{"formula": "tetragonal Ti2In5", "sg": "P4/mbm", "case": "Zr incorporated on the Ti sublattice (Zr_Ti), doped with 12.5% zirconium", "xc": "r²SCAN+D3(BJ)", "density of states within about 0.4 eV of the Fermi energy [states/eV per atom]": 0.610}
{"formula": "monoclinic In4AlP4Sb", "sg": "Cm", "case": "neutral native Al interstitial (Al_i), 30-atom supercell, referenced to the pure elements", "xc": "PET-OMat-S (machine-learned potential)", "energy of formation [eV]": 1.70}
{"formula": "monoclinic TaSn2S4Se2", "sg": "C2/m", "case": "freestanding sheet, 1 ML", "xc": "HSE06+D3(BJ)", "workfunction [eV]": 5.41}
{"formula": "orthorhombic KSn2I5", "sg": "Fmmm", "case": "Al incorporated on the Sn sublattice (Al_Sn), 1 out of 8", "xc": "r2SCAN meta-GGA", "net spin magnetisation per cell [μ_B]": 1, "maximum local spin moment [μ_B]": 0.359}
{"formula": "monoclinic TiSnPt2S8", "sg": "P2/m", "case": "Nb incorporated on the Pt sublattice (Nb_Pt) (site 1 of 2), 1 out of 4", "xc": "rVV10", "substitution energy [eV]": -1.30}
{"formula": "tetragonal AgCu2Al2", "sg": "P4/mbm", "case": "(100) surface, film 7.1 angstroms in thickness", "xc": "r2SCAN meta-GGA", "density of states within about 0.2 eV of the Fermi energy [states/eV per atom]": 0.221}
{"formula": "cubic Y3AlN", "sg": "Pm-3m", "case": "Ga incorporated on the Al sublattice (Ga_Al), 1 out of 7", "xc": "DFT (PBEsol)", "density of states within about 0.4 eV of the Fermi energy [states/eV per atom]": 0.379}
{"formula": "Cd4ZnS4Te", "sg": "Imm2", "case": "neutral S vacancy (site 3 of 4), 30-atom cell, from the pure elements", "xc": "r²SCAN+rVV10", "energy of formation [eV]": 3.27}